Computed values

Ni2GaAs (Pmn21), (100) surface, 6.9 Å film; DFT-PBEsol; DOS within ~0.2 eV of EF 0.547 states/eV per atom
B1 hafnium mononitride, vanadium-for-hafnium substitution, 1 in 16; DFT (LDA); a-axis lattice constant 4.447 Å; average of the 6 shortest interatomic distances from the doping site 2.209 Å; relative change in mean atomic volume -1.279 %
Sc2Ge2S5 (P-3m1, #164); rev-vdW-DF2; hole effective mass (harmonic mean over directions) 0.553 m_0
ordered Sn0.5Si0.5O2(100) surface (P-421m, #113), 9.1 Å film; HSE06@PBE; calculated energy band gap 3.59 eV
manganese disulphide (P-1, #2), two-dimensional structure, 2 layers; r2SCAN+D3(BJ); ionisation energy 5.89 eV
Nb2W3 (Fmmm); DFT-r2SCAN; a-axis lattice constant 3.209 Å; lattice constant b 4.530 Å; cell parameter along the c axis 22.83 Å
alpha-cristobalite-like CO2 (P41212), (100) surface, 6.0 Å film; HSE06@PBE; ionisation energy 9.61 eV
TiCrC2(11-20) surface (R-3m, #166), 8.8 Å film; DFT-PBE (remark: doubtful); DOS within ~0.2 eV of EF 0.445 states/eV per atom